Crystal & Symmetry & Method & Result \\
\hline
Rh$_{2}$Cd$_{5}$ & Pbam & r²SCAN & distance between the nearest rhodium and cadmium atoms 2.75 Å \\
Mg$_{5}$InGa$_{6}$ & Immm & r²SCAN & distance between the nearest magnesium and gallium atoms 2.91 Å; distance between the nearest magnesium and indium atoms 2.99 Å \\
Ba$_{8}$Rh$_{3}$RuO$_{16}$ & I4/mmm & r²SCAN & distance between the nearest ruthenium and oxygen atoms 1.96 Å; distance between the nearest rhodium and oxygen atoms 2.00 Å; distance between the nearest barium and oxygen atoms 2.67 Å \\
EuCo$_{2}$Ga$_{8}$ & Pbam & r²SCAN & distance between the nearest cobalt and gallium atoms 2.31 Å; distance between the nearest europium and gallium atoms 3.07 Å \\
VNi$_{5}$ & Cmmm & r²SCAN & distance between the nearest vanadium and nickel atoms 2.44 Å; distance between nearest nickel atoms 2.45 Å \\
Ti5Ni2Zn4 & Pbam & r²SCAN & distance between the nearest titanium and nickel atoms 2.44 Å; distance between the nearest nickel and zinc atoms 2.57 Å; distance between the nearest titanium and zinc atoms 2.74 Å \\
Ba3Ho2WO9 & P-3m1 & r²SCAN & distance between the nearest tungsten and oxygen atoms 1.93 Å; distance between the nearest holmium and oxygen atoms 2.14 Å; distance between the nearest barium and oxygen atoms 2.89 Å \\
Ba$_{2}$AuIn$_{4}$Ge$_{3}$ & P-4m2 & r²SCAN & distance between the nearest indium and germanium atoms 2.75 Å; distance between the nearest gold and indium atoms 2.80 Å; distance between the nearest barium and gold atoms 3.59 Å \\